Computed values

According to PBEsol, chalcopyrite AGS [I-42d, tetragonal] (initially I-42d) has a lattice constant a of 5.650 Å, a c of 10.49 Å, a volumetric mass density of 4.795 g/cc, an average distance from each atom to its closest neighbor of 2.341 Å and a shortest interatomic distance involving Ag of 2.500 Å. Experiment gives AgGaS2 (I-42d) a = 5.755 Å and a density of 4.72 g/cm³ (chalcopyrite, X-ray). At the optB88-vdW level, GaF3 [R-3c] shows an elastic constant C13 of 52.96 GPa, an elastic constant C33 of 148.2 GPa, an elastic constant C44 of 70.71 GPa, a ν (Hill average) of 0.195, a polycrystalline longitudinal sound velocity of 5.235 km/s and a S-wave velocity of the polycrystalline material of 3.222 km/s. At the PBE level, MnRh [Pm-3m] shows an electronic DOS in a window of about ±0.2 eV centered on the Fermi energy of 0.745 states/eV per atom, an average Fermi velocity of 4.125 10⁵ m/s, a degree of spin polarisation around E_F of 79.83 % and a maximum site-projected spin moment of 3.427 Bohr magnetons. Measurements on MnRh (tetragonal CuAu (L1_0) type, P4/mmm) find an ordered moment of 2.3 μB (for Mn, 77 K, neutron diffraction). At the SevenNet-0 (machine-learned potential) level, a freestanding sheet of bismuth telluride chloride (BiTeCl) (uniaxial strain of -0.8% parallel to the shortest primitive vector) (remark: without LO-TO splitting) shows a highest Γ-point phonon frequency of 174 1/cm. At the HSE06@PBE level, CdZn2Te3 [P3m1, trigonal] (under uniaxial strain of +1% in the [1-100] direction) shows a calculated band gap of 1.44 eV. At the PBEsol level, TaNbSe8 [P422, tetragonal] shows a formation energy per atom of -0.57 eV/atom. At the PBEsol level, SnFeGe [Ima2, orthorhombic] (FM) shows a V/N of 16.0 A^3/atom. At the PET-MAD-S 1.6+D3(BJ) (machine-learned potential) level, copper aluminum telluride (CuAlTe2) [P3m1, trigonal] shows a wavenumber of the lowest-lying optical phonon at the Brillouin zone centre (negative if imaginary) of 42.10 1/cm. At the PBEsol level, NbNiSi [F-43m, cubic] shows a V/N of 14.8 A^3/atom. According to PBE+D3(BJ), Cd2ZnCl6 [C2/m, monoclinic] has a V/N of 23.9 A^3/atom. According to Stillinger-Weber (force field), a sheet of W2SeTe3 (+1.5% uniaxial strain in its plane, at right angles to a shortest lattice vector) has an elastic strain energy of 2.262 meV/atom and a uniaxial stress (tension positive) of 1.361 N/m. According to PET-OMAD-S+D3(BJ) (machine-learned potential), 1T-SnSSe has a V/N of 22.3 A^3/atom. At the PBE level, half-Heusler ScPtSb shows a calculated band gap of 0.69 eV. At the PBE level, Pb2FeNbO6 [P4/mmm] (remark: doubtful) shows a formation energy per atom of -1.77 eV/atom. According to PBEsol, CaFe2P2 [I4/mmm, tetragonal] (2.5 GPa) has an electronic DOS in a window of about ±0.2 eV centered on the Fermi energy of 0.415 states/eV per atom. According to SCAN, tantalum dioxide (TaO2) [I41/amd, tetragonal] has an electronic DOS in a window of about ±0.2 eV centered on the Fermi energy of 0.211 states/eV per atom.